## AuCu3-type NdPt₃
GGA-PBEsol results
lattice parameter a: 4.104 Å
mass per unit volume: 17.52 g/cc
⟨d_NN⟩: 2.902 Å
observed: a = 4.059 Å (ordered Cu3Au type)